RuRh₄ (I4/m, #87) by rVV10 -> density of states within about 0.2 eV of the Fermi level 1.216 states/eV per atom
Sc₃CoCu₂ (P4/mmm, #123) by HSE06 -> density of states within about 0.2 eV of the Fermi level 0.542 states/eV per atom, spin polarisation near the Fermi level 11.23 %, largest spin moment on one atom 1.590 μB
(110)-oriented Co₂PtNi₂Al₅ surface (P4/mmm, #123), 4.0 Å film by r2SCAN -> density of states within about 0.2 eV of the Fermi level 0.782 states/eV per atom
(010)-oriented Mg₃In₂Ga surface (Cmmm, #65), 20.4 Å film by r2SCAN+SOC -> density of states within about 0.2 eV of the Fermi level 0.389 states/eV per atom
(010)-oriented Pu surface (Fddd, #70), 12.4 Å film by HSE06 -> density of states within about 0.2 eV of the Fermi level 1.157 states/eV per atom
(010)-oriented TiMoTaC₃ surface (C2/m, #12), 9.3 Å film by MS-PBEl -> density of states within about 0.2 eV of the Fermi level 0.457 states/eV per atom
Ni₂AuCu₈, (001)-cut slab, about 11 Å thick (on the ordered crystal's own axes), with Ag for the outermost Cu by PBEsol -> density of states within about 0.2 eV of the Fermi level 0.467 states/eV per atom
CaRh2GaGe (P4/nmm), (100) surface, 8.3 Å film by PBEsol -> density of states within about 0.2 eV of the Fermi level 0.462 states/eV per atom
OsOCl₂ (Immm, #71), isolated sheet, 3 layers by r2SCAN -> density of states within about 0.2 eV of the Fermi level 0.216 states/eV per atom
(110)-oriented Ti₄CuZn surface (P4/mmm, #123), 10.3 Å film by LDA -> density of states within about 0.2 eV of the Fermi level 1.359 states/eV per atom
(112̄0)-oriented PdNiAuIn₂ surface (P3m1, #156), 6.6 Å film by HISS -> density of states within about 0.2 eV of the Fermi level 0.423 states/eV per atom
(010)-oriented SrMgAgAl₂ surface (Imm2, #44), 9.0 Å film by HSE12s (remark: doubtful) -> density of states within about 0.2 eV of the Fermi level 0.532 states/eV per atom